Simulation summary

| crystal | case | functional | remark | result |
|---|---|---|---|---|
| a-Al2O3 slab with 7.2 surface OH per nm² | reaction O-H* + Hf(OtBu)4 → O-Hf(OtBu)3* + tBuOH (Hf(OtBu)4 = tetrakis(tert-butoxo)hafnium), lateral cell area 2.22 nm², under 10 Pa of gas | transition-state theory on r²SCAN+rVV10 | this method missed its lab check on sticking probabilities; an approximate top, which may be no true saddle; includes a surface proton's move; one patch of a glass that a learned potential made; other bonds change too; the slab has a lower form | log10 of the net rate per site in s⁻¹ at 150 °C, for this reaction in the absence of competing ones 4.1; log10 of the net rate per site in s⁻¹ at 250 °C, for this reaction in the absence of competing ones 4.0; log10 of the net rate per site in s⁻¹ at 350 °C, for this reaction in the absence of competing ones 4.0; log10 of the net rate per site in s⁻¹ at 450 °C, for this reaction in the absence of competing ones 3.9 |
| Ru (0001), bare | reaction MoO2Cl2 → MoOCl2* + O* at a full inhibitor layer of 3-hexyne (bound by hexyne → C6H9* + ½ H2; 3.2 per nm²), lateral cell area 1.57 nm², under 10 Pa of gas | transition-state theory on optB88-vdW//r²SCAN+rVV10 | not checked against measurements; from a constrained structure, not a true saddle; the inhibitors move aside, over an unknown barrier; the product can fall back, so it assumes a further step that takes 1 s; the top may be a constrained point on the way into the layer; with estimated vibrations | log10 of the net rate per site in s⁻¹ at 250 °C, for this reaction in the absence of competing ones -9.1; log10 of the net rate per site in s⁻¹ at 400 °C, for this reaction in the absence of competing ones -10.1; log10 of the net rate per site in s⁻¹ at 550 °C, for this reaction in the absence of competing ones -10.7 |